Simulation summary

compound, case, functional, remark, result
α-cristobalite SiO2(101) slab bearing 4.9 single silanols (≡Si-OH) per square nanometer of surface, "band of the antisymmetric Hf-Cl stretch of Cl bonded to Hf (one mode per cell) at the reacting site after the step Ta-O-H* + HfCl4 → Ta-O-HfCl3* + HCl (earlier: TaCl5 binds at O-H and loses Cl as HCl, then H2O replaces the grafted group's Cl with OH, releasing HCl (four times)), computational cell 1.6 nm² in area", PBEsol, "not checked against measurements; the product may have lower forms; less sure, as it couples to atoms that were held; rough, from few k-points", per-cell infrared absorption intensity summed over x and y in the surface plane 8.3 km/mol
baddeleyite-type HfO2, "defect pair of a Si substitutional on Hf and a Lu substitutional on Hf, minimum-energy configuration at every charge state", DD-r²SCAN, not checked against measurements, "lowest principal value of the defect elastic dipole, q = -1, Fermi energy at the valence-band maximum (expansion positive) -10.0 eV; intermediate principal double-force moment of the defect (elastic dipole, positive = expansive), charge -1, Fermi level at the top of the valence band 10.4 eV; highest elastic dipole principal value for the defect with charge -1, Fermi level at the top of the valence band (expansion positive) 14.5 eV"